First-principles data

1. C3I3N3 (R-3c), 3 GPa: rVV10 theoretical band-gap energy 1.96 eV
2. C10H7N3 (P-1), ε_biax = -1.2% in the (010) plane: HSE06+D3(BJ) theoretical band-gap energy 3.07 eV
3. ZrSnSe4 (Imm2): HSE06 theoretical band-gap energy 0.91 eV
4. CO2 (Pa-3): PBEsol theoretical band-gap energy 6.90 eV
5. Mn6NiBi2 (P-62m), ε_biax = -1% in the (10-10) plane: HSE03 theoretical band-gap energy 0.00 eV
6. Ti3CrCN (Amm2), UUD spin structure: HSE06 theoretical band-gap energy 0.00 eV
7. C7H4Cl2O (P21), +1.5% biaxial strain in the (001) plane: LDA theoretical band-gap energy 2.68 eV
8. TaTi2S2Se4 (Cm): PBEsol+SOC theoretical band-gap energy 0.00 eV
9. C6H8N2O2Se (P21/c): r2SCAN+D3(BJ) theoretical band-gap energy 3.00 eV
10. BaSrCuP2 (Cmc21): PBEsol+D3(BJ) theoretical band-gap energy 0.00 eV
11. Cr2AuSe4 (Fd-3m), up-up-down-down magnetic structure: r2SCAN theoretical band-gap energy 0.00 eV
12. Fe (Fm-3m): LDA theoretical band-gap energy 0.00 eV [observed: Fe (Im-3m): band gap = 0 eV (a metal, no gap)]
13. Ta2VFe3 (P63/mmc): PBEsol theoretical band-gap energy 0.00 eV
14. Rb4HfSe4 (I-42m), ε_biax = +0.75% in the (001) plane: PBEsol theoretical band-gap energy 2.16 eV
15. CaLaN (P4/nmm): optB88-vdW theoretical band-gap energy 0.00 eV
16. K4F3Br (Pmmm): PBEsol0 theoretical band-gap energy 6.45 eV
17. C16H8N2 (P-1): r2SCAN+D4 theoretical band-gap energy 1.65 eV
18. Nb3MoAs6 (Cm), at 9 GPa: PBEsol theoretical band-gap energy 0.00 eV
19. Pd3FePt4 (P4/mmm): HISS theoretical band-gap energy 0.00 eV
20. InCuSe (R-3m): r2SCAN theoretical band-gap energy 0.00 eV
21. Ti3Ni4Ge4 (Immm): r2SCAN theoretical band-gap energy 0.00 eV
22. RbCdSbCl6 (P312), ε_biax = -1.2% in the (0001) plane: r2SCAN theoretical band-gap energy 3.82 eV
23. Na2TlInBr4 (Imma): HSE06 theoretical band-gap energy 3.08 eV
24. LaCoSi2 (Cmcm): vdW-DF2 theoretical band-gap energy 0.00 eV